First-principles data

Formula, Space group, System, Theory, Result
LiAl2PN4, Pmn21, -, r2SCAN, formation energy -1.32 eV per atom
AcAsS, P21/m, elements: metals, r2SCAN, lowest energy change on exchanging the positions of two dissimilar atoms 5.03 eV
HfNi2Cd3, Fd-3m, -, r2SCAN, atomic volume 17.1 A^3/atom
Al9O12(AsO4), P3, -, r2SCAN, crystal density 3.63 g/cm3; cohesive energy 6.09 eV per atom
FeIr2Zn2, I4/mmm, (0 0 1) facet, r2SCAN, γ_surf 1.02 J/m^2
CsTa14Si14N35, P-3, -, r2SCAN, total magnetic moment per atom 0.00 μB/atom
HfCuSi, Pnma, -, r2SCAN, atomic volume 15.0 A^3/atom
CsTa2WTeSe3S2, Amm2, -, r2SCAN, formation energy -1.01 eV per atom